DFT results

We ran DFT-r2SCAN on a neutral Pd-on-Zn antisite (14-fold site) in Pd-Zn-Ga-Sn compound Pd₄Zn₂GaSn (P4/mmm, no. 123) (periodic cell with 32 atoms) and found that its average nearest-neighbor outward relaxation at the defect site is 0.028 angstrom and its displacement d_max of the most displaced host atom is 0.208 angstrom.

We ran DFT-r2SCAN on a neutral C vacancy in Hf₄CN₃ (C2/m, no. 12) (periodic cell with 48 atoms) and found that its average nearest-neighbor outward relaxation at the defect site is 0.087 angstrom and its displacement d_max of the most displaced host atom is 0.097 angstrom.

We ran DFT-r2SCAN on a neutral In-on-Y antisite in Y-Cu-In-Ga compound Y₂Cu₃InGa₄ (P4̄m2, no. 115) (periodic cell with 30 atoms) and found that its average nearest-neighbor outward relaxation at the defect site is 0.028 angstrom and its displacement d_max of the most displaced host atom is 0.113 angstrom.

We ran DFT-PBEsol on a neutral F vacancy (next to 2 Pt) in Pt₂PdF₉ (platinum palladium fluoride) (P321, no. 150) (periodic cell with 36 atoms) and found that its average nearest-neighbor outward relaxation at the defect site is -0.196 angstrom and its displacement d_max of the most displaced host atom is 0.431 angstrom.

We ran DFT-r2SCAN on a neutral P vacancy (site 3 of 4) in InAl2BP4 (Cm) (32-atom cell) (remark: doubtful: the result may have an error that comes from the set-up or the analysis) and found that its average nearest-neighbor outward relaxation at the defect site is 0.591 angstrom.

We ran DFT-r2SCAN on a neutral O vacancy (next to 1 Mn and 2 Ti) in TiMnO4 (P21/c) (36-atom cell) and found that its average nearest-neighbor outward relaxation at the defect site is 0.126 angstrom and its displacement d_max of the most displaced host atom is 0.163 angstrom.

When a neutral Sc-on-Ga antisite in Sc-Ag-Ga compound ScAgGa (P31m, no. 157) (periodic cell with 27 atoms) is calculated with DFT-r2SCAN, the average nearest-neighbor outward relaxation at the defect site is 0.171 angstrom and the displacement d_max of the most displaced host atom is 0.447 angstrom.

When a neutral Ge vacancy (site 1 of 5) in Ge₅Si₇C₄ (P1, no. 1) (periodic cell with 32 atoms) is calculated with DFT-r2SCAN (remark: doubtful: a label or description may not fit the structure that was computed), the average nearest-neighbor outward relaxation at the defect site is -0.643 angstrom.

We ran DFT-r2SCAN on a neutral Co vacancy in Nb2RhCo2 (P4/mbm) (30-atom cell) and found that its average nearest-neighbor outward relaxation at the defect site is -0.054 angstrom and its displacement d_max of the most displaced host atom is 0.159 angstrom.

When a neutral Ni-on-C antisite in Ni3AuC (Pm-3m) (35-atom cell) is calculated with DFT-r2SCAN, the average nearest-neighbor outward relaxation at the defect site is 0.197 angstrom and the displacement d_max of the most displaced host atom is 0.712 angstrom.

We ran DFT-r2SCAN on a neutral Pd vacancy (site 2 of 3) in Ca4RhPd3 (P4/mmm) (32-atom cell) and found that its average nearest-neighbor outward relaxation at the defect site is -0.008 angstrom and its displacement d_max of the most displaced host atom is 0.029 angstrom.

We ran DFT-r2SCAN on a neutral Mg-on-Ta antisite in Mg₄Ta₃MnN₈ (magnesium tantalum manganese nitride) (R3̄m, no. 166) (periodic cell with 32 atoms) and found that its average nearest-neighbor outward relaxation at the defect site is 0.055 angstrom and its displacement d_max of the most displaced host atom is 0.102 angstrom.

We ran DFT-r2SCAN on a neutral Ta-on-Sc antisite in Sc-Ta-Fe compound ScTaFe₄ (F4̄3m, no. 216) (periodic cell with 24 atoms) and found that its average nearest-neighbor outward relaxation at the defect site is -0.015 angstrom and its displacement d_max of the most displaced host atom is 0.024 angstrom.

When a neutral Sc vacancy (site 1 of 2) in Sc₂In₃GaN₆ (scandium indium gallium nitride) (Pm, no. 6) (periodic cell with 24 atoms) is calculated with DFT-r2SCAN, the average nearest-neighbor outward relaxation at the defect site is 0.120 angstrom and the displacement d_max of the most displaced host atom is 0.182 angstrom.

When a neutral Ra vacancy in RaSr₂S₃ (radium strontium sulfide) (P3̄m1, no. 164) (periodic cell with 24 atoms) is calculated with DFT-r2SCAN, the average nearest-neighbor outward relaxation at the defect site is 0.131 angstrom and the displacement d_max of the most displaced host atom is 0.131 angstrom.

When a neutral Ni-on-Sn antisite in Hf-Rh-Ni-Sn compound HfRhNiSn (F4̄3m, no. 216) (periodic cell with 32 atoms) is calculated with DFT-r2SCAN, the average nearest-neighbor outward relaxation at the defect site is -0.022 angstrom and the displacement d_max of the most displaced host atom is 0.096 angstrom.